{"compound": "ALD surface step IrH(CO)4* + O* → IrH(CO)3* + CO2* on Ir(111) with 7.4 nm⁻² of preadsorbed O", "system": "slab area 1.61 × 10⁻¹⁴ cm² per cell", "method": "harmonic transition-state theory on r2SCAN+rVV10//rev-vdW-DF2", "remark": "the same calculation in rev-vdW-DF2 missed its lab check on clean surfaces' barriers; an adsorbed state may be short-lived; the barrier may be too low, as DFT didn't follow the whole path; DFT didn't follow the whole path; an earlier saddle may be higher; may be too fast, as any rise to the separated fragments isn't counted", "log10 of the forward reaction rate per site in s⁻¹ at unit coverages and 200 °C": 5.8, "log10 of the forward reaction rate per site in s⁻¹ at unit coverages and 300 °C": 7.0, "log10 of the forward reaction rate per site in s⁻¹ at unit coverages and 400 °C": 7.8}
{"compound": "elementary step SiH3Cl* → SiH2Cl* + H* on the Co/Si-terminated CoSi(100) surface precovered by 2.6 acac nm⁻²", "system": "1.56 nm² cell, acac: acetylacetonate", "method": "harmonic transition-state theory on optB88-vdW//rev-vdW-DF2", "remark": "the same calculation in rev-vdW-DF2 missed its lab check on clean surfaces' barriers; the barrier may be too high, as the path starts above the reactants' lowest state", "log10 k_fwd (s⁻¹) at 200 °C": 8.5, "log10 k_fwd (s⁻¹) at 300 °C": 9.4, "log10 k_fwd (s⁻¹) at 400 °C": 10.0, "log10 of the site-normalized backward rate constant in s⁻¹ at unit coverages, 300 °C": 7.1, "log10 of the reactive sticking probability at 300 °C, assuming no blocking by the layer": -2.6}
{"compound": "reaction Rh(cyclo[CCHCHCHCH])(C2H4)2* → Rh(C2H4)2* + cyclo[CCHCHCHCH]* on Si-terminated MnP-type RhSi(011) (axes b < a < c)", "method": "harmonic transition-state theory on optB88-vdW//rev-vdW-DF2", "remark": "the same calculation in rev-vdW-DF2 missed its lab check on barriers; an adsorbate's ring lies on the surface, and has nearly left its metal; the saddle has no imaginary mode on a rigid slab; the barrier may be too low, as DFT didn't follow the whole path", "log10 k_fwd (s⁻¹) at 200 °C": 3.7, "log10 k_fwd (s⁻¹) at 300 °C": 5.2, "log10 k_fwd (s⁻¹) at 400 °C": 6.2}
{"compound": "reaction Ru(CH2CHCH2)2(cod)* → Ru(cyclo[CCH2CH2CHCHCH2CH2CH])(CH2CHCH2)2* + H* on Ru(0001) precovered with 7.5 CO per nm²", "system": "1.59 nm² cell, cod: 1,5-cyclooctadiene", "method": "harmonic transition-state theory on r2SCAN+rVV10//rev-vdW-DF2", "remark": "the same calculation in rev-vdW-DF2 missed its lab check on clean surfaces' barriers; the barrier may be too high, as the path starts above the reactants' lowest state; may be too fast, as any rise to the separated fragments isn't counted", "log10 k_fwd (s⁻¹) at 200 °C": -2.8, "log10 k_fwd (s⁻¹) at 300 °C": -0.1, "log10 k_fwd (s⁻¹) at 400 °C": 1.9}
{"compound": "surface reaction AlH2(CH2CHCH2)_ads → AlH2_ads + CH2CHCH2_ads on NiAl(100), Al termination", "method": "harmonic transition-state theory on RPBE//rev-vdW-DF2", "remark": "the saddle has no imaginary mode on a rigid slab; the barrier may be too low, as DFT didn't follow the whole path", "log10 k_fwd (s⁻¹) at 200 °C": 10.3, "log10 k_fwd (s⁻¹) at 300 °C": 10.7, "log10 k_fwd (s⁻¹) at 400 °C": 11.1, "log10 of the site-normalized backward rate constant in s⁻¹ at unit coverages, 300 °C": 5.1, "base-10 logarithm of the reactive sticking coefficient at 300 °C": 0.0}
{"compound": "reaction Ru(CH3NC(CH3)NCH2)(Me-amd)(CO)2* → Ru(Me-amd)(CO)2* + CH3NC(CH3)NCH2* on Al/Ru-terminated RuAl(110)", "system": "Me-amd: N,N'-dimethylacetamidinate", "method": "harmonic transition-state theory on r2SCAN+rVV10//rev-vdW-DF2", "remark": "the same calculation in rev-vdW-DF2 missed its lab check on barriers; the barrier may be far too high, as the path may not begin at the reactant's lowest pose; the slab's lower magnetic state isn't used", "log10 k_fwd (s⁻¹) at 200 °C": 1.5, "log10 k_fwd (s⁻¹) at 300 °C": 3.5, "log10 k_fwd (s⁻¹) at 400 °C": 5.0, "log10 of the site-normalized backward rate constant in s⁻¹ at unit coverages, 300 °C": -0.9}
{"compound": "chd* → cyclo[CH2CHCHCHCHCH]* + H* over rhodium (111) precovered with 3.0 CH2CHCH2 adsorbates per nm²", "system": "1.01 nm² cell, chd: 1,3-cyclohexadiene", "method": "harmonic transition-state theory on optB88-vdW//rev-vdW-DF2", "remark": "the same calculation in rev-vdW-DF2 missed its lab check on clean surfaces' barriers; the layer rearranges into a higher form than its reference, and a lower one may exist; the barrier may be too high, as the path starts above the reactants' lowest state; may be too fast, as any rise to the separated fragments isn't counted", "log10 k_fwd (s⁻¹) at 200 °C": 9.8, "log10 k_fwd (s⁻¹) at 300 °C": 10.4, "log10 k_fwd (s⁻¹) at 400 °C": 10.8}
{"compound": "elementary step CHC(C)NCCHN* → CHC(C)N* + CCHN* on CoSi2(110) with mixed Co/Si termination", "method": "harmonic transition-state theory on optB88-vdW//rev-vdW-DF2", "remark": "the same calculation in rev-vdW-DF2 missed its lab check on barriers", "log10 k_fwd (s⁻¹) at 200 °C": 5.0, "log10 k_fwd (s⁻¹) at 300 °C": 6.5, "log10 k_fwd (s⁻¹) at 400 °C": 7.5, "log10 of the site-normalized backward rate constant in s⁻¹ at unit coverages, 300 °C": -3.9}
{"compound": "dissociation of adsorbed Al(CH3)Cl2 into adsorbed AlCl2 and CH3 on the (101) surface of θ-CuAl2, Al/Cu-terminated", "method": "harmonic transition-state theory on optB88-vdW//rev-vdW-DF2", "remark": "the same calculation in rev-vdW-DF2 missed its lab check on barriers", "log10 k_fwd (s⁻¹) at 200 °C": 6.6, "log10 k_fwd (s⁻¹) at 300 °C": 7.6, "log10 k_fwd (s⁻¹) at 400 °C": 8.3, "log10 of the site-normalized backward rate constant in s⁻¹ at unit coverages, 300 °C": 9.1, "base-10 logarithm of the reactive sticking coefficient at 300 °C": 0.0}
{"compound": "the reaction MoF5* → MoF4* + F* on Si-terminated Mo3Si(110) precovered with 5.2 I per nm²", "system": "1.35 nm² cell", "method": "harmonic transition-state theory on rev-vdW-DF2", "remark": "this method missed its lab check on clean surfaces' barriers; may be too fast, as any rise to the separated fragments isn't counted", "log10 k_fwd (s⁻¹) at 200 °C": 7.4, "log10 k_fwd (s⁻¹) at 300 °C": 8.4, "log10 k_fwd (s⁻¹) at 400 °C": 9.1, "log10 of the reactive sticking probability at 300 °C, assuming no blocking by the layer": 0.0}
{"compound": "the reaction Ni(CH2CHCH2)(Cp)* → Ni(CH2CHCH)(Cp)* + H* on Ni/Si-terminated NiSi(111) precovered with 1.9 (Cp) per nm²", "system": "1.54 nm² cell", "method": "harmonic transition-state theory on rev-vdW-DF2", "remark": "this method missed its lab check on clean surfaces' barriers; may be too fast, as any rise to the separated fragments isn't counted", "log10 k_fwd (s⁻¹) at 200 °C": 5.3, "log10 k_fwd (s⁻¹) at 300 °C": 6.7, "log10 k_fwd (s⁻¹) at 400 °C": 7.6, "log10 of the reactive sticking probability at 300 °C, assuming no blocking by the layer": 0.0}
{"compound": "*HCHO → *CH2 + *O on Mo(110) predosed with iodine to 6.2 atoms nm⁻²", "system": "slab area 1.12 × 10⁻¹⁴ cm² per cell", "method": "harmonic transition-state theory on RPBE//rev-vdW-DF2", "log10 k_fwd (s⁻¹) at 200 °C": 9.5, "log10 k_fwd (s⁻¹) at 300 °C": 10.2, "log10 k_fwd (s⁻¹) at 400 °C": 10.7, "log10 of the site-normalized backward rate constant in s⁻¹ at unit coverages, 300 °C": -6.2}
{"compound": "reaction Zr(CH3CH(CH2)CH3)I3* → Zr(CH3C(CH2)CH3)I3* + H* on Al-terminated D023-ZrAl3(110)", "method": "harmonic transition-state theory on RPBE//rev-vdW-DF2", "remark": "the barrier may be too low, as DFT didn't follow the whole path", "log10 k_fwd (s⁻¹) at 200 °C": 8.5, "log10 k_fwd (s⁻¹) at 300 °C": 9.3, "log10 k_fwd (s⁻¹) at 400 °C": 9.9, "log10 of the site-normalized backward rate constant in s⁻¹ at unit coverages, 300 °C": 10.2}
{"compound": "the reaction Hf(MeCp)N* → Hf(MeCp)* + N* on Hf/N-terminated HfN(100)", "method": "harmonic transition-state theory on RPBE//rev-vdW-DF2", "remark": "the saddle has no imaginary mode on a rigid slab", "log10 k_fwd (s⁻¹) at 200 °C": -13.0, "log10 k_fwd (s⁻¹) at 300 °C": -8.6, "log10 k_fwd (s⁻¹) at 400 °C": -5.4, "log10 of the site-normalized backward rate constant in s⁻¹ at unit coverages, 300 °C": 9.4}
{"compound": "the reaction Ta(HCl)NCl4* → TaNCl4* + HCl* on N-terminated ε-TaN(10-11)", "method": "harmonic transition-state theory on rev-vdW-DF2", "remark": "this method missed its lab check on barriers; no saddle, as the path falls straight to the products; a reactant or product has no intact minimum; further bonds break past the saddle", "log10 k_fwd (s⁻¹) at 200 °C": 10.9, "log10 k_fwd (s⁻¹) at 300 °C": 11.3, "log10 k_fwd (s⁻¹) at 400 °C": 11.6}
{"compound": "reaction AlCpI2* → AlI2* + (Cp)* on Al/Rh-terminated RhAl(110)", "method": "harmonic transition-state theory on rev-vdW-DF2", "remark": "this method missed its lab check on barriers; an adsorbate's ring lies on the surface, and has nearly left its metal; the barrier may be far too high, as the path may not begin at the reactant's lowest pose; only an estimate, as no saddle converged", "log10 k_fwd (s⁻¹) at 200 °C": 9.1, "log10 k_fwd (s⁻¹) at 300 °C": 9.7, "log10 k_fwd (s⁻¹) at 400 °C": 10.1}
{"compound": "CH3C(CH2)2NH2(a) → CH3C(CH)(CH2)NH2(a) + H(a) on the Pt(111) facet", "method": "harmonic transition-state theory on optB88-vdW//rev-vdW-DF2", "remark": "the same calculation in rev-vdW-DF2 missed its lab check on barriers", "log10 k_fwd (s⁻¹) at 200 °C": -0.3, "log10 k_fwd (s⁻¹) at 300 °C": 2.1, "log10 k_fwd (s⁻¹) at 400 °C": 3.7, "log10 of the site-normalized backward rate constant in s⁻¹ at unit coverages, 300 °C": 7.5}
{"compound": "reaction AlH2(Cp)* → AlH(Cp)* + H* on Al/Cu-terminated η2-CuAl(001) (axes b < c < a)", "method": "harmonic transition-state theory on rev-vdW-DF2", "remark": "this method missed its lab check on barriers; no saddle was found on the path", "log10 k_fwd (s⁻¹) at 200 °C": 10.0, "log10 k_fwd (s⁻¹) at 300 °C": 10.7, "log10 k_fwd (s⁻¹) at 400 °C": 11.2, "log10 of the site-normalized backward rate constant in s⁻¹ at unit coverages, 300 °C": 12.2, "base-10 logarithm of the reactive sticking coefficient at 300 °C": 0.0}
{"compound": "the reaction IrCl(CO)3* → IrCl(CO)2* + CO* on Si-terminated IrSi(011) (axes b < a < c) precovered with 3.8 N(CH3)2 per nm²", "system": "1.57 nm² cell", "method": "harmonic transition-state theory on optB88-vdW//rev-vdW-DF2", "remark": "the same calculation in rev-vdW-DF2 missed its lab check on clean surfaces' barriers; it may split as it lands; the saddle has no imaginary mode on a rigid slab; may be too fast, as any rise to the separated fragments isn't counted", "log10 k_fwd (s⁻¹) at 200 °C": 12.4, "log10 k_fwd (s⁻¹) at 300 °C": 12.4, "log10 k_fwd (s⁻¹) at 400 °C": 12.4}
{"compound": "the reaction CH2CHCHO* + O* → CH2CHCO* + OH* on Ni(111)", "method": "harmonic transition-state theory on RPBE//rev-vdW-DF2", "log10 of the forward reaction rate per site in s⁻¹ at unit coverages and 200 °C": -0.2, "log10 of the forward reaction rate per site in s⁻¹ at unit coverages and 300 °C": 2.1, "log10 of the forward reaction rate per site in s⁻¹ at unit coverages and 400 °C": 3.8, "log10 of the site-normalized backward rate constant in s⁻¹ at unit coverages, 300 °C": 3.3}
{"compound": "the reaction MoF6* → MoF5* + F* on Si-terminated tetragonal MoSi2(112) precovered with 6.5 Cl per nm²", "system": "1.24 nm² cell", "method": "harmonic transition-state theory on rev-vdW-DF2", "remark": "this method missed its lab check on clean surfaces' barriers; the surface itself rearranges; the layer rearranges into a higher form than its reference, and a lower one may exist; may include a further rebuilding of the surface; may be too fast, as any rise to the separated fragments isn't counted", "log10 k_fwd (s⁻¹) at 200 °C": 10.1, "log10 k_fwd (s⁻¹) at 300 °C": 10.5, "log10 k_fwd (s⁻¹) at 400 °C": 10.8}
{"compound": "reaction Al(CH3CH(CH2)CH3)(Me-amd)* → Al(Me-amd)* + CH3CH(CH2)CH3* on Al-terminated Ni2Al3(10-11)", "system": "Me-amd: N,N'-dimethylacetamidinate", "method": "harmonic transition-state theory on r2SCAN+rVV10//rev-vdW-DF2", "remark": "the same calculation in rev-vdW-DF2 missed its lab check on barriers", "log10 k_fwd (s⁻¹) at 200 °C": -5.6, "log10 k_fwd (s⁻¹) at 300 °C": -2.3, "log10 k_fwd (s⁻¹) at 400 °C": 0.0, "log10 of the site-normalized backward rate constant in s⁻¹ at unit coverages, 300 °C": -0.5}
{"compound": "breakup of surface-bound SiBr2N(CH3)2 into an adsorbed SiBrN(CH3)2 fragment and one bromine adatom on the scandium/silicon-terminated (010) face of ScSi (c the shortest axis, b the longest)", "method": "harmonic transition-state theory on RPBE//rev-vdW-DF2", "remark": "a reactant or product has no intact minimum; further bonds break past the saddle", "log10 k_fwd (s⁻¹) at 200 °C": 11.3, "log10 k_fwd (s⁻¹) at 300 °C": 11.6, "log10 k_fwd (s⁻¹) at 400 °C": 11.8}
{"compound": "the reaction Zr(cyclo[C(CH2)CHCHCHCH])(MeCp)* → Zr(MeCp)* + cyclo[C(CH2)CHCHCHCH]* on Si-terminated ZrSi2(021) (axes c < a < b)", "method": "harmonic transition-state theory on optB88-vdW//rev-vdW-DF2", "remark": "the same calculation in rev-vdW-DF2 missed its lab check on barriers; a lower path, on which other bonds change too, may exist; only an estimate, as no saddle converged", "log10 k_fwd (s⁻¹) at 200 °C": -1.9, "log10 k_fwd (s⁻¹) at 300 °C": 0.9, "log10 k_fwd (s⁻¹) at 400 °C": 2.9, "log10 of the site-normalized backward rate constant in s⁻¹ at unit coverages, 300 °C": -3.6}